| Compound | Case | Theory | Remark | Infrared intensity I_⊥ (per cell, field perpendicular to the surface plane) [km/mol] |
|---|---|---|---|---|
| β-Si3N4(0001) with 6.0 NH2 and 6.0 NH per nm² | band of the N-C stretch of CH2 bonded to C and N (mixed with the N-C stretch of CH3 bonded to N; the higher in wavenumber of 2 such; one mode per cell) at the reacting site before the step N-Hf(NH2)(NEtMe)2* + NH3 → N-Hf(NH2)2(NEtMe)* + HNEtMe (earlier: Hf(NEtMe)4 binds at N-H and loses NEtMe as HNEtMe, then NH3 replaces the grafted group's NEtMe with NH2, releasing HNEtMe), 1.5 nm² cell | rev-vdW-DF2 | not checked against measurements | 9.8 |
| Si(110) surface with all other sites capped by H | band of the bend of SiH bonded to three Si (4 modes per cell) beside the reacting site before the step Ge2H6(g) → GeH3* + GeH3* (at two bonded surface atoms (bare Ge and bare Ge)), simulation cell of 1.3 nm² | DFT (PBEsol) | not checked against measurements | 1.6 |
| low-cristobalite SiO2(101) (single-silanol coverage: 4.9 nm⁻²) | band of the O-H stretch of OH bonded to Si (one mode per cell) at the reacting site before the step O-SiMe3* + ZnEt2 → O-ZnEt* + SiMe3Et (earlier: SiMe3(NMe2) binds at O-H and loses NMe2 as HNMe2), simulation cell of 1.6 nm² | DFT (PBEsol) | not checked against measurements | 32 |
| clean Mo(110) | band of the symmetric C-H stretch of CH3 bonded to Al (one mode per cell) at the reacting site after the step AlMe3 → AlMe2* + Me*, simulation cell of 1.1 nm² | r²SCAN+rVV10 | not checked against measurements; the product may have lower forms | 8.7 |
| OH-terminated amorphous InGaZnO4 (6.9 OH nm⁻²) | band of the Al-O stretch of O bonded to Al, Ga and In (mixed with the In-O stretch of O bonded to Al, Ga and In; the lower in wavenumber of 2 such; one mode per cell) at the reacting site after the step O-H* + O-AlMe2* → (O)2AlMe* + CH4 (earlier: AlMe3 monomer binds at O-H and loses Me as CH4), simulation cell of 1.2 nm² | r²SCAN+rVV10 | not checked against measurements; one small patch, and a learned potential made the glass; noisy force constants; the product may have lower forms | 0.3 |
| OH-terminated amorphous HfO2 (6.7 OH nm⁻²) | band of the Hf-O stretch of OH bonded to two Hf (mixed with the Hf-Cl stretch of Cl bonded to Hf; the lower in wavenumber of 2 such; one mode per cell) at the reacting site after the step O-HfCl3* + H2O → O-HfCl2(OH)* + HCl (earlier: HfCl4 binds at O-H and loses Cl as HCl), simulation cell of 1.2 nm² | r²SCAN+rVV10 | not checked against measurements; one small patch, and a learned potential made the glass; the product may have lower forms; less sure, as it couples to atoms that were held | 12 |
| clean Ir(111) | band of the bend of CH bonded to two C and Pt (mixed with the C-C stretch of CH bonded to two C and Pt; the highest in wavenumber of 4 such; one mode per cell) at the reacting site after the step Pt(MeCp)Me3 → Pt(MeCp)Me2* + Me*, simulation cell of 1.0 nm² | DFT (PBEsol) | not checked against measurements; other bonds also changed, which the equation doesn't show; the product may have lower forms | 0.0 |
| α-Al2O3(0001) (hydroxylated, bridging OH: 15.3 nm⁻²) | band of the bend of OH bonded to two Al and Zn (mixed with the bend of OH bonded to two Al; the highest in wavenumber of 3 such; one mode per cell) at the reacting site after the step O-SiMe3* + ZnEt2 → O-ZnEt* + SiMe3Et (earlier: SiMe3(NMe2) binds at O-H and loses NMe2 as HNMe2), simulation cell of 1.4 nm² | r²SCAN+rVV10 | not checked against measurements; the product may have lower forms | 0.2 |
| Ge(100)-(2×1), with one SH and one H on each dimer, and every SH on the same side of the row | band of the rock of CH3 bonded to Si (the highest in wavenumber of 3 such; 3 modes per cell) at the reacting site after the step S-H* + SiMe3(NMe2) → S-SiMe3* + HNMe2, 1.3 nm² cell | DFT (PBEsol) | not checked against measurements; the product may have lower forms | 90 |